First-principles data

According to Boltzmann equation in PET-MAD, on a structure that the potential relaxed and DFT didn't, BeSnAsP (No. 9) (temperature: 300) has a proportion of lattice thermal conductivity due to interband phonon tunnelling at 300 K (Boltzmann transport, machine-learned interatomic potential) of 0.00 %, a MLIP-BTE ratio of four-phonon to total scattering for heat-conducting modes at T = 300 K of 6.0 %, a κ-weighted median phonon MFP (MLIP, BTE, 300 K) of 475.8 nm, a lattice thermal conductivity κ<sub>a</sub> at 300 K (Boltzmann transport, ML potential) of 27.17 W/(m K), a lattice thermal conductivity along the b axis at 300 K from the Boltzmann transport equation with a machine-learning potential of 28.86 W/(m K) and a lattice thermal conductivity κ<sub>L</sub> in the c direction at 300 K from the phonon BTE with a machine learning interatomic potential of 30.32 W/(m K).
According to r²SCAN, LuMnGe<sub>2</sub>(0 2 1) surface (No. 65) has a surface energy γ of 1.41 J m⁻².
At the HSE06 level, AgP<sub>3</sub>S<sub>6</sub> (No. 13) shows a theoretical bandgap energy of 2.73 eV.
At the r²SCAN level, ordered GaSb<sub>0.5</sub>P<sub>0.5</sub> (No. 160) (remark: without scattering by electrons) shows a lattice thermal conductivity along the a axis at 300 K from the Boltzmann transport equation with r2SCAN of 26.37 W/(m K), a κ<sub>lat</sub>,b (300 K, BTE, r2SCAN) of 26.37 W/(m K), a κ<sub>ph</sub> ∥ c (300 K, BTE, r2SCAN) of 22.61 W/(m K), a directionally averaged lattice thermal conductivity κ<sub>l</sub> at 300 K for a monoisotopic composition (Peierls–Boltzmann equation, r2SCAN) of 25.82 W/(m K) and a lattice contribution to the thermal conductivity at 300 K, maximized over direction (Boltzmann equation, r2SCAN functional) of 26.37 W/(m K).